Relaxed structures from a DFT study of Mn substituting for Al at the coincidence interface of Al3Sc(111) with N-terminated wurtzite AlN(000-1)

They can include metastable forms and reference structures, such as a clean host or a free molecule. Learned potentials proposed many of the starting structures, and made any amorphous part.

A periodic cell (Al132MnN52Sc27, net moment 2.8 μB), relaxed in r2SCAN with the first 42 atoms held:
212
Lattice="11.5584 0 0 -5.7792 10.0099 0 0.4357 -1.8215 26.6868" pbc="T T T"
Al 9.463 2.091 21.524
N 1.896 -0.734 21.646
N 5.02 0.044 21.645
N 8.093 0.797 21.587
N -0.288 1.554 21.588
N 5.932 3.157 21.632
N -2.54 3.924 21.591
N 0.586 4.606 21.641
N 3.678 5.422 21.628
N -1.651 6.96 21.646
N 4.521 8.515 21.634
N 2.839 2.342 21.706
N 6.767 6.238 21.708
N 1.432 7.695 21.701
Al 0.093 -0.245 22.242
Al 3.24 0.523 22.241
Al 6.345 1.363 22.238
Al 4.173 3.673 22.249
Al -1.172 5.153 22.244
Al 1.919 5.875 22.246
Al 4.947 6.727 22.242
Al -3.413 7.491 22.241
Al -0.34 8.261 22.237
Al 8.54 -0.987 22.253
Al 1.031 2.829 22.266
Al 7.252 4.425 22.26
Al 2.216 -0.417 24.783
Al 5.123 -0.433 24.786
Al 5.075 4.538 24.823
Al 2.209 4.629 24.821
Al -2.12 7.066 24.789
Al 3.72 7.064 24.816
Al 8.05 -0.421 24.884
Al 10.939 -0.405 24.853
Al 6.552 2.018 24.858
Al 0.74 2.106 24.886
Sc 3.612 2.074 24.883
Al 7.989 4.525 24.888
Al -0.712 4.599 24.859
Sc 6.587 7.032 24.88
Sc 0.801 7.121 24.885
Sc 9.444 2.069 24.973
Al 3.226 2.214 0.54
Al 1.763 4.747 0.544
Al 4.665 4.71 0.527
Al 0.319 7.236 0.527
Al 6.097 7.207 0.542
Al -3.997 9.738 0.539
Al -1.125 9.73 0.538
Al 1.802 9.729 0.542
Al 4.681 9.737 0.523
Sc 0.356 2.247 0.583
Sc 6.12 2.189 0.582
Al 9.022 2.214 0.58
Al -1.119 4.746 0.583
Al 7.539 4.709 0.581
Sc -2.591 7.236 0.582
Sc 3.221 7.228 0.579
Al 6.107 0.547 2.927
Sc 9.001 0.543 2.921
Al 0.329 0.559 2.928
Sc 3.213 0.553 2.921
Al 4.663 3.045 2.934
Al 1.768 3.06 2.929
Sc 0.325 5.568 2.926
Al 3.21 5.56 2.929
Sc 6.091 5.552 2.923
Al -4.017 8.058 2.924
Al -1.129 8.06 2.931
Al 1.772 8.061 2.929
Al 4.659 8.056 2.925
Al 7.551 3.048 2.958
Al -1.119 3.059 2.958
Al -2.574 5.556 2.957
Al 1.754 1.39 5.299
Al 4.656 1.382 5.299
Al 7.553 1.376 5.31
Al 10.428 1.386 5.316
Al 0.314 3.902 5.318
Sc 3.204 3.89 5.282
Al 6.098 3.887 5.317
Al -1.126 6.386 5.316
Al 1.762 6.392 5.307
Al 4.646 6.391 5.302
Al 7.525 6.381 5.307
Al -2.577 8.889 5.288
Sc 0.32 8.888 5.286
Al 3.208 8.89 5.305
Sc 6.092 8.89 5.279
Sc 8.985 3.89 5.38
Sc -2.635 7.207 7.644
Al 4.58 -0.3 7.666
Al 7.501 -0.321 7.686
Al 10.427 -0.252 7.665
Al 1.774 -0.236 7.667
Al 3.226 2.17 7.66
Sc 6.142 2.178 7.684
Al 8.985 2.213 7.734
Sc 0.299 2.282 7.685
Al 1.792 4.702 7.683
Al 4.669 4.695 7.656
Al 0.279 7.2 7.672
Sc 3.204 7.217 7.696
Al 6.082 7.269 7.677
Al -1.197 4.735 7.833
Al 7.568 4.718 7.793
Al 0.397 0.652 9.915
Al 4.687 2.874 9.913
Al -1.312 8 9.934
Al 5.873 0.339 10.029
Al 2.003 2.958 10.038
Al 3.267 5.507 10.04
Al 1.707 8.007 10.048
Al -4.071 8.256 10.012
Sc 8.848 0.535 10.076
Sc 0.427 5.471 10.09
Sc 6.073 5.652 10.053
Al 4.65 8.153 10.06
Al 7.572 3.1 10.177
Al -1.222 3.159 10.209
Mn -2.656 5.567 10.402
Sc 3.244 0.561 11.975
Sc 0.129 -0.575 12.333
Al 6.31 1.622 12.305
Sc 3.816 3.836 12.298
Al -3.152 7.409 12.315
Sc 0.001 8.403 12.295
Al 9.679 1.75 12.415
Al 0.791 2.604 12.363
Al 7.113 4.57 12.373
Al -1.108 5.304 12.392
Al 1.926 6.196 12.429
Al 4.764 6.609 12.424
Al 3.004 8.869 12.436
N 3.25 0.554 14.167
N 6.379 1.35 14.261
N 9.464 2.083 14.298
N 1.008 2.859 14.302
N 7.261 4.421 14.28
N -1.19 5.158 14.301
N -3.406 7.458 14.262
N 8.583 -0.975 14.393
N 0.148 -0.257 14.411
N 4.106 3.644 14.364
N 1.902 5.944 14.378
N 5.023 6.704 14.372
N -0.295 8.273 14.362
Al 1.96 -0.741 14.814
Al 5.014 0.073 14.801
Al 2.79 2.322 14.811
Al 5.898 3.143 14.813
Al -2.53 3.88 14.828
Al 0.589 4.648 14.845
Al 6.806 6.217 14.841
Al -1.625 6.977 14.836
Al 8.127 0.816 14.858
Al -0.306 1.553 14.853
Al 3.676 5.437 14.894
Al 1.474 7.743 14.886
Al 4.574 8.489 14.9
N 1.945 -0.742 16.73
N 5.016 0.062 16.719
N 2.796 2.325 16.723
N 5.917 3.132 16.727
N 6.809 6.207 16.742
N -1.645 6.964 16.741
N 8.133 0.824 16.787
N -0.325 1.581 16.783
N -2.534 3.879 16.761
N 0.578 4.647 16.752
N 3.683 5.428 16.79
N 1.459 7.735 16.778
N 4.571 8.495 16.792
Al 8.57 -1.002 17.293
Al 0.149 -0.242 17.255
Al 3.247 0.551 17.294
Al 6.336 1.341 17.275
Al 9.467 2.094 17.331
Al 1.039 2.859 17.28
Al 4.127 3.621 17.27
Al 7.235 4.417 17.278
Al -1.188 5.178 17.277
Al 1.902 5.939 17.304
Al 5.026 6.703 17.307
Al -3.415 7.476 17.295
Al -0.317 8.265 17.272
N 8.549 -1.017 19.193
N 0.145 -0.249 19.167
N 3.238 0.55 19.199
N 6.321 1.333 19.174
N 1.061 2.854 19.183
N 4.135 3.623 19.184
N 7.226 4.437 19.18
N -1.185 5.189 19.176
N 1.899 5.931 19.205
N 5.018 6.71 19.207
N -3.426 7.475 19.201
N -0.321 8.26 19.19
N 9.465 2.094 19.325
Al 1.913 -0.742 19.743
Al 5.007 0.039 19.743
Al 8.047 0.74 19.682
Al -0.21 1.539 19.68
Al 5.908 3.138 19.738
Al -2.561 3.995 19.688
Al 0.586 4.638 19.746
Al 3.682 5.42 19.732
Al -1.644 6.978 19.741
Al 4.558 8.503 19.735
Al 2.831 2.346 19.771
Al 6.779 6.225 19.775
Al 1.441 7.708 19.764

A periodic cell (Al132MnN52Sc27, net moment 2.9 μB), relaxed in r2SCAN with the first 42 atoms held:
212
Lattice="11.5584 0 0 -5.7792 10.0099 0 0.4357 -1.8215 26.6868" pbc="T T T"
Al 9.463 2.091 21.524
N 1.896 -0.734 21.646
N 5.02 0.044 21.645
N 8.093 0.797 21.587
N -0.288 1.554 21.588
N 5.932 3.157 21.632
N -2.54 3.924 21.591
N 0.586 4.606 21.641
N 3.678 5.422 21.628
N -1.651 6.96 21.646
N 4.521 8.515 21.634
N 2.839 2.342 21.706
N 6.767 6.238 21.708
N 1.432 7.695 21.701
Al 0.093 -0.245 22.242
Al 3.24 0.523 22.241
Al 6.345 1.363 22.238
Al 4.173 3.673 22.249
Al -1.172 5.153 22.244
Al 1.919 5.875 22.246
Al 4.947 6.727 22.242
Al -3.413 7.491 22.241
Al -0.34 8.261 22.237
Al 8.54 -0.987 22.253
Al 1.031 2.829 22.266
Al 7.252 4.425 22.26
Al 2.216 -0.417 24.783
Al 5.123 -0.433 24.786
Al 5.075 4.538 24.823
Al 2.209 4.629 24.821
Al -2.12 7.066 24.789
Al 3.72 7.064 24.816
Al 8.05 -0.421 24.884
Al 10.939 -0.405 24.853
Al 6.552 2.018 24.858
Al 0.74 2.106 24.886
Sc 3.612 2.074 24.883
Al 7.989 4.525 24.888
Al -0.712 4.599 24.859
Sc 6.587 7.032 24.88
Sc 0.801 7.121 24.885
Sc 9.444 2.069 24.973
Al 3.238 2.224 0.54
Al 4.677 4.719 0.525
Al 1.776 4.757 0.543
Al 0.331 7.245 0.527
Al 6.11 7.216 0.543
Al -3.985 9.749 0.538
Al -1.113 9.74 0.54
Al 1.815 9.739 0.543
Al 4.694 9.746 0.525
Sc 6.133 2.199 0.581
Al 9.034 2.224 0.581
Sc 0.368 2.257 0.581
Al 7.551 4.719 0.581
Al -1.108 4.756 0.582
Sc -2.579 7.247 0.586
Sc 3.235 7.238 0.579
Al 0.351 0.577 2.931
Sc 3.236 0.571 2.921
Al 6.13 0.568 2.929
Sc 9.024 0.563 2.926
Al 1.793 3.079 2.923
Al 4.684 3.064 2.927
Sc 0.347 5.588 2.923
Al 3.233 5.577 2.927
Sc 6.114 5.571 2.921
Al -3.994 8.076 2.927
Al -1.109 8.079 2.935
Al 1.796 8.079 2.928
Al 4.68 8.073 2.928
Al -1.095 3.079 2.957
Al 7.574 3.068 2.957
Al -2.551 5.575 2.96
Al 1.791 1.415 5.288
Al 4.692 1.413 5.298
Al 7.586 1.404 5.317
Al 10.458 1.409 5.317
Al 0.349 3.93 5.307
Sc 3.238 3.915 5.278
Al 6.131 3.912 5.313
Al -1.098 6.413 5.317
Al 1.796 6.418 5.303
Al 4.679 6.415 5.304
Al 7.56 6.408 5.312
Al -2.545 8.915 5.299
Sc 0.354 8.916 5.283
Al 3.24 8.915 5.306
Sc 6.123 8.915 5.287
Sc 9.02 3.91 5.38
Sc 0.365 2.303 7.645
Al 4.63 -0.255 7.66
Al 7.542 -0.28 7.684
Al 1.816 -0.191 7.67
Al 10.462 -0.216 7.675
Al 3.271 2.207 7.663
Sc 6.192 2.223 7.682
Al 1.841 4.733 7.677
Al 4.712 4.731 7.663
Al 7.569 4.746 7.734
Sc -2.598 7.227 7.686
Al 0.318 7.244 7.656
Sc 3.236 7.25 7.696
Al 6.117 7.299 7.686
Al 9.065 2.291 7.832
Al -1.112 4.722 7.794
Al 0.386 0.757 9.936
Al 4.729 2.949 9.907
Al -1.269 8.137 9.917
Al 5.925 0.411 10.035
Al 1.989 3.02 10.016
Al 1.724 8.05 10.039
Al -4.062 8.379 10.03
Sc 8.886 0.519 10.094
Sc 0.445 5.549 10.053
Al 3.321 5.532 10.057
Sc 6.182 5.699 10.072
Al 4.669 8.156 10.054
Al 7.713 3.099 10.198
Al -2.516 5.522 10.183
Mn -1.038 3.139 10.408
Sc 3.242 0.54 11.976
Sc 0.088 -0.57 12.309
Al 0.809 2.635 12.33
Sc 3.813 3.801 12.321
Al -3.142 7.365 12.291
Sc 0.01 8.418 12.297
Al 6.254 1.625 12.363
Al 9.526 1.922 12.4
Al 6.84 4.372 12.405
Al -1.002 5.184 12.376
Al 1.928 6.207 12.424
Al 4.763 6.603 12.424
Al 2.988 8.876 12.441
N 3.235 0.532 14.168
N -3.421 7.444 14.236
N 6.358 1.315 14.307
N 9.44 2.071 14.311
N 0.972 2.839 14.283
N 7.235 4.399 14.285
N -1.205 5.138 14.283
N 0.127 -0.255 14.386
N 4.075 3.628 14.389
N 1.89 5.928 14.372
N 5.011 6.689 14.372
N -0.304 8.257 14.362
N 2.793 9.02 14.399
Al 1.938 -0.754 14.803
Al 4.996 0.047 14.815
Al 2.76 2.3 14.808
Al 5.87 3.114 14.828
Al -2.552 3.87 14.828
Al 0.576 4.632 14.846
Al 6.797 6.198 14.828
Al -1.636 6.96 14.813
Al 8.114 0.796 14.87
Al -0.336 1.544 14.861
Al 3.662 5.425 14.899
Al 1.462 7.729 14.887
Al 4.563 8.478 14.894
N 1.928 -0.755 16.721
N 4.998 0.045 16.73
N 2.775 2.311 16.721
N 5.901 3.12 16.739
N 0.567 4.636 16.749
N 6.799 6.197 16.734
N -1.658 6.951 16.727
N 8.124 0.812 16.798
N -0.338 1.57 16.785
N -2.547 3.872 16.761
N 3.671 5.421 16.794
N 1.448 7.723 16.78
N 4.564 8.486 16.788
Al 8.561 -1.014 17.295
Al 0.138 -0.252 17.259
Al 3.23 0.538 17.294
Al 6.323 1.327 17.276
Al 9.453 2.087 17.333
Al 1.025 2.848 17.285
Al 4.111 3.61 17.268
Al 7.221 4.409 17.277
Al -1.201 5.169 17.275
Al 1.891 5.93 17.306
Al 5.019 6.694 17.304
Al -3.425 7.464 17.289
Al -0.331 8.25 17.271
N 8.544 -1.024 19.195
N 0.138 -0.255 19.167
N 3.229 0.544 19.199
N 6.314 1.326 19.176
N 1.054 2.849 19.185
N 4.125 3.617 19.183
N 7.219 4.432 19.18
N -1.191 5.184 19.174
N 1.892 5.924 19.206
N 5.013 6.705 19.206
N -3.431 7.47 19.197
N -0.328 8.252 19.189
N 9.46 2.09 19.327
Al 1.908 -0.749 19.744
Al 5.001 0.032 19.741
Al 8.041 0.735 19.682
Al -0.216 1.533 19.681
Al 5.902 3.132 19.737
Al -2.568 3.991 19.687
Al 0.579 4.634 19.747
Al 3.677 5.415 19.731
Al -1.65 6.973 19.742
Al 4.553 8.497 19.736
Al 2.824 2.341 19.772
Al 6.774 6.22 19.774
Al 1.435 7.703 19.764

A periodic cell (Al132MnN52Sc27, net moment 2.8 μB), relaxed in r2SCAN with the first 42 atoms held:
212
Lattice="11.5584 0 0 -5.7792 10.0099 0 0.4357 -1.8215 26.6868" pbc="T T T"
Al 9.463 2.091 21.524
N 1.896 -0.734 21.646
N 5.02 0.044 21.645
N 8.093 0.797 21.587
N -0.288 1.554 21.588
N 5.932 3.157 21.632
N -2.54 3.924 21.591
N 0.586 4.606 21.641
N 3.678 5.422 21.628
N -1.651 6.96 21.646
N 4.521 8.515 21.634
N 2.839 2.342 21.706
N 6.767 6.238 21.708
N 1.432 7.695 21.701
Al 0.093 -0.245 22.242
Al 3.24 0.523 22.241
Al 6.345 1.363 22.238
Al 4.173 3.673 22.249
Al -1.172 5.153 22.244
Al 1.919 5.875 22.246
Al 4.947 6.727 22.242
Al -3.413 7.491 22.241
Al -0.34 8.261 22.237
Al 8.54 -0.987 22.253
Al 1.031 2.829 22.266
Al 7.252 4.425 22.26
Al 2.216 -0.417 24.783
Al 5.123 -0.433 24.786
Al 5.075 4.538 24.823
Al 2.209 4.629 24.821
Al -2.12 7.066 24.789
Al 3.72 7.064 24.816
Al 8.05 -0.421 24.884
Al 10.939 -0.405 24.853
Al 6.552 2.018 24.858
Al 0.74 2.106 24.886
Sc 3.612 2.074 24.883
Al 7.989 4.525 24.888
Al -0.712 4.599 24.859
Sc 6.587 7.032 24.88
Sc 0.801 7.121 24.885
Sc 9.444 2.069 24.973
Al 3.242 2.209 0.539
Al 1.779 4.741 0.544
Al 4.679 4.704 0.527
Al 0.333 7.23 0.524
Al 6.113 7.201 0.544
Al -3.982 9.733 0.539
Al -1.109 9.725 0.54
Al 1.818 9.723 0.541
Al 4.696 9.731 0.526
Sc 0.372 2.241 0.584
Sc 6.136 2.184 0.579
Al 9.037 2.209 0.58
Al -1.104 4.74 0.582
Al 7.553 4.704 0.582
Sc -2.576 7.23 0.584
Sc 3.237 7.222 0.579
Al 0.357 0.55 2.935
Sc 3.241 0.542 2.921
Al 6.135 0.538 2.924
Sc 9.03 0.534 2.923
Al 4.69 3.036 2.931
Al 1.798 3.05 2.927
Al 3.238 5.549 2.929
Sc 6.121 5.542 2.926
Sc 0.354 5.559 2.922
Al -3.988 8.046 2.93
Al 4.685 8.044 2.928
Al -1.102 8.051 2.928
Al 1.8 8.051 2.926
Al -1.089 3.05 2.959
Al 7.579 3.038 2.956
Al -2.544 5.545 2.959
Al 1.799 1.375 5.299
Al 4.696 1.368 5.288
Al 7.594 1.36 5.306
Al 10.469 1.371 5.319
Al 0.356 3.886 5.312
Sc 3.246 3.876 5.286
Al 6.137 3.875 5.316
Al -1.09 6.371 5.314
Al 1.801 6.377 5.305
Al 4.686 6.375 5.306
Al 7.568 6.365 5.318
Al -2.536 8.869 5.299
Sc 0.359 8.875 5.278
Al 3.247 8.873 5.302
Sc 6.132 8.873 5.284
Sc 9.021 3.87 5.38
Sc 6.179 2.156 7.644
Al 1.831 -0.257 7.664
Al 4.642 -0.313 7.663
Al 7.545 -0.337 7.677
Al 10.481 -0.272 7.659
Al 3.292 2.149 7.667
Sc 0.365 2.261 7.687
Al -1.087 4.705 7.735
Al 1.851 4.686 7.686
Al 4.727 4.683 7.673
Sc -2.583 7.16 7.684
Al 0.328 7.189 7.661
Sc 3.249 7.206 7.695
Al 6.133 7.242 7.684
Al 9.011 2.225 7.795
Al 7.6 4.637 7.833
Al 0.484 0.65 9.919
Al 4.828 2.905 9.932
Al -1.226 8.064 9.91
Al 5.985 0.391 10.014
Al 2.093 2.947 10.034
Al 4.699 8.119 10.044
Al -4.026 8.297 10.034
Sc 8.944 0.463 10.056
Sc 0.434 5.43 10.071
Al 3.314 5.514 10.05
Sc 6.15 5.675 10.09
Al 1.718 7.991 10.054
Al -1.153 3.041 10.187
Al -2.585 5.403 10.202
Mn 7.608 2.952 10.401
Sc 3.224 0.551 11.974
Sc 0.094 -0.585 12.31
Al 6.275 1.594 12.329
Al 0.763 2.65 12.306
Sc 3.833 3.835 12.296
Al -3.113 7.409 12.347
Sc -0.019 8.435 12.319
Al 9.38 1.885 12.383
Al 7.06 4.42 12.392
Al -1.035 5.516 12.406
Al 1.923 6.212 12.425
Al 4.776 6.612 12.43
Al 2.995 8.867 12.435
N 3.223 0.557 14.166
N 6.358 1.356 14.286
N 9.43 2.094 14.292
N 0.968 2.86 14.257
N 7.235 4.425 14.299
N -1.213 5.172 14.288
N -3.442 7.479 14.28
N 8.564 -0.971 14.393
N 0.118 -0.238 14.386
N 4.087 3.644 14.364
N 1.883 5.946 14.372
N 5.002 6.706 14.379
N -0.304 8.291 14.386
Al 1.925 -0.726 14.816
Al 4.991 0.084 14.81
Al -0.345 1.562 14.838
Al 2.759 2.325 14.798
Al 5.876 3.144 14.837
Al -2.55 3.894 14.827
Al 0.564 4.65 14.833
Al 6.785 6.221 14.84
Al -1.648 6.998 14.828
Al 8.106 0.816 14.87
Al 3.657 5.439 14.893
Al 1.459 7.747 14.891
Al 4.555 8.496 14.894
N 1.923 -0.731 16.731
N 4.996 0.07 16.727
N 2.772 2.332 16.713
N 5.899 3.136 16.741
N 0.562 4.649 16.741
N 6.793 6.212 16.745
N -1.661 6.971 16.738
N 8.12 0.827 16.794
N -0.343 1.588 16.771
N -2.547 3.887 16.761
N 3.667 5.432 16.789
N 1.448 7.737 16.783
N 4.558 8.501 16.788
Al 8.559 -1.001 17.296
Al 0.131 -0.233 17.257
Al 3.227 0.559 17.294
Al 6.32 1.344 17.281
Al 9.453 2.102 17.331
Al 1.019 2.863 17.279
Al 4.107 3.625 17.271
Al 7.221 4.425 17.279
Al -1.202 5.185 17.274
Al 1.887 5.941 17.303
Al 5.013 6.708 17.305
Al -3.432 7.483 17.291
Al -0.332 8.269 17.269
N 8.542 -1.015 19.195
N 0.134 -0.245 19.167
N 3.228 0.555 19.199
N 6.313 1.335 19.177
N 1.051 2.857 19.18
N 4.124 3.625 19.184
N 7.219 4.44 19.182
N -1.192 5.192 19.175
N 1.889 5.931 19.204
N 5.009 6.713 19.206
N -3.434 7.48 19.199
N -0.329 8.263 19.189
N 9.459 2.097 19.325
Al 1.905 -0.74 19.742
Al 4.999 0.041 19.742
Al 8.04 0.742 19.683
Al -0.217 1.541 19.682
Al 5.901 3.141 19.738
Al -2.567 3.998 19.688
Al 0.578 4.641 19.747
Al 3.674 5.423 19.732
Al -1.651 6.982 19.74
Al 4.551 8.505 19.736
Al 2.822 2.349 19.773
Al 6.772 6.228 19.773
Al 1.433 7.71 19.763

A periodic cell (Al132MnN52Sc27, net moment 2.2 μB), relaxed in r2SCAN with the first 42 atoms held:
212
Lattice="11.5584 0 0 -5.7792 10.0099 0 0.4357 -1.8215 26.6868" pbc="T T T"
Al 9.463 2.091 21.524
N 1.896 -0.734 21.646
N 5.02 0.044 21.645
N 8.093 0.797 21.587
N -0.288 1.554 21.588
N 5.932 3.157 21.632
N -2.54 3.924 21.591
N 0.586 4.606 21.641
N 3.678 5.422 21.628
N -1.651 6.96 21.646
N 4.521 8.515 21.634
N 2.839 2.342 21.706
N 6.767 6.238 21.708
N 1.432 7.695 21.701
Al 0.093 -0.245 22.242
Al 3.24 0.523 22.241
Al 6.345 1.363 22.238
Al 4.173 3.673 22.249
Al -1.172 5.153 22.244
Al 1.919 5.875 22.246
Al 4.947 6.727 22.242
Al -3.413 7.491 22.241
Al -0.34 8.261 22.237
Al 8.54 -0.987 22.253
Al 1.031 2.829 22.266
Al 7.252 4.425 22.26
Al 2.216 -0.417 24.783
Al 5.123 -0.433 24.786
Al 5.075 4.538 24.823
Al 2.209 4.629 24.821
Al -2.12 7.066 24.789
Al 3.72 7.064 24.816
Al 8.05 -0.421 24.884
Al 10.939 -0.405 24.853
Al 6.552 2.018 24.858
Al 0.74 2.106 24.886
Sc 3.612 2.074 24.883
Al 7.989 4.525 24.888
Al -0.712 4.599 24.859
Sc 6.587 7.032 24.88
Sc 0.801 7.121 24.885
Sc 9.444 2.069 24.973
Al 3.225 2.234 0.536
Al 4.664 4.728 0.524
Al 1.76 4.767 0.541
Al 6.094 7.221 0.542
Al 0.317 7.251 0.524
Al -1.124 9.746 0.532
Al 1.803 9.747 0.541
Al -4.002 9.756 0.532
Al 4.677 9.755 0.522
Sc 6.116 2.207 0.583
Al 9.019 2.231 0.583
Sc 0.355 2.266 0.585
Al 7.536 4.727 0.58
Al -1.12 4.764 0.582
Sc 3.219 7.245 0.581
Sc -2.593 7.254 0.582
Al 0.321 0.591 2.921
Sc 3.21 0.584 2.893
Al 6.108 0.579 2.925
Sc 8.997 0.574 2.927
Al 1.767 3.098 2.928
Al 4.659 3.083 2.934
Sc 0.324 5.601 2.922
Al 3.206 5.592 2.937
Sc 6.086 5.587 2.926
Al -4.022 8.087 2.918
Al -1.131 8.09 2.924
Al 1.771 8.091 2.933
Al 4.649 8.084 2.928
Al -1.121 3.093 2.956
Al 7.544 3.08 2.958
Al -2.576 5.588 2.953
Al 1.741 1.444 5.259
Al 4.666 1.44 5.261
Al 7.542 1.427 5.314
Al 10.411 1.431 5.318
Sc 3.212 3.945 5.307
Al 6.092 3.946 5.33
Al 0.312 3.955 5.315
Al -1.13 6.429 5.309
Al 1.756 6.437 5.326
Al 4.639 6.434 5.333
Al 7.519 6.425 5.308
Al -2.585 8.923 5.256
Sc 0.314 8.935 5.284
Al 3.196 8.944 5.332
Sc 6.072 8.932 5.267
Sc 8.975 3.935 5.353
Al 1.69 -0.217 7.523
Al 4.644 -0.249 7.566
Al 3.214 2.252 7.55
Al 7.48 -0.238 7.702
Al 10.408 -0.195 7.696
Sc 0.313 2.329 7.692
Sc 6.074 2.261 7.708
Al 8.944 2.257 7.729
Al -1.133 4.782 7.716
Al 1.797 4.765 7.708
Sc -2.631 7.26 7.68
Al 0.281 7.256 7.669
Sc 3.181 7.288 7.743
Al 6.065 7.321 7.69
Al 4.657 4.782 7.762
Al 7.506 4.763 7.754
Mn 3.132 0.545 9.338
Al 0.52 0.813 10.027
Al 1.605 8.093 10.041
Al -1.36 8.252 9.966
Al -4.069 8.451 10.035
Sc 8.812 0.599 10.133
Al 2.271 2.922 10.079
Al -1.183 3.088 10.124
Al 7.414 3.112 10.14
Sc 0.362 5.506 10.081
Al 3.303 5.553 10.149
Sc 6.219 5.809 10.131
Al 4.638 8.236 10.059
Al 5.59 0.68 10.205
Al -2.527 5.634 10.189
Sc 3.104 0.438 12.026
Sc 4.435 3.572 11.997
Sc 11.593 -0.576 12.343
Al 0.765 2.73 12.318
Al -3.285 7.374 12.335
Sc -0.028 8.378 12.334
Al 6.613 1.499 12.436
Al 7.452 4.42 12.447
Al -1.229 4.914 12.434
Al 1.895 6.187 12.414
Al 4.773 6.63 12.401
Al 2.928 8.835 12.44
Al 9.334 2.234 12.468
N 3.251 0.524 14.218
N 4.152 3.604 14.185
N 0.996 2.832 14.258
N 1.919 5.901 14.339
N 5.01 6.671 14.338
N -3.414 7.429 14.281
N 0.128 -0.267 14.403
N 6.414 1.291 14.358
N 9.473 2.058 14.397
N 7.26 4.406 14.371
N -1.181 5.147 14.354
N -0.301 8.241 14.381
N 2.808 9.004 14.402
Al 2.815 2.325 14.743
Al 1.945 -0.758 14.82
Al 5.014 0.043 14.835
Al 5.91 3.109 14.812
Al 0.595 4.627 14.841
Al 3.69 5.361 14.829
Al 6.792 6.186 14.848
Al 8.164 0.774 14.919
Al -0.31 1.539 14.876
Al -2.524 3.866 14.883
Al -1.63 6.947 14.851
Al 1.481 7.703 14.88
Al 4.565 8.456 14.904
N 1.936 -0.758 16.736
N 5.017 0.035 16.744
N 2.808 2.329 16.683
N 5.904 3.112 16.731
N 0.589 4.627 16.749
N 3.691 5.391 16.747
N 8.147 0.794 16.836
N -0.307 1.564 16.802
N -2.53 3.866 16.811
N 6.798 6.2 16.752
N -1.65 6.95 16.756
N 1.464 7.705 16.775
N 4.572 8.47 16.793
Al 8.572 -1.033 17.308
Al 0.149 -0.261 17.265
Al 3.244 0.545 17.276
Al 6.337 1.321 17.278
Al 9.478 2.079 17.346
Al 1.056 2.845 17.278
Al 4.128 3.603 17.279
Al 7.227 4.405 17.275
Al -1.18 5.165 17.283
Al 1.916 5.912 17.294
Al 5.02 6.676 17.303
Al -3.421 7.463 17.3
Al -0.315 8.242 17.278
N 8.551 -1.035 19.204
N 0.142 -0.262 19.174
N 3.235 0.547 19.191
N 6.321 1.326 19.179
N 1.069 2.844 19.183
N 4.133 3.615 19.189
N 7.222 4.429 19.183
N -1.176 5.182 19.184
N 1.906 5.918 19.2
N 5.012 6.695 19.206
N -3.426 7.467 19.207
N -0.316 8.249 19.196
N 9.471 2.084 19.339
Al 1.914 -0.749 19.741
Al 5.007 0.032 19.737
Al 8.05 0.731 19.678
Al -0.207 1.53 19.68
Al 5.91 3.13 19.738
Al -2.56 3.988 19.68
Al 0.591 4.63 19.744
Al 3.683 5.41 19.736
Al -1.642 6.97 19.741
Al 4.558 8.49 19.737
Al 2.832 2.337 19.774
Al 6.778 6.216 19.771
Al 1.442 7.695 19.765
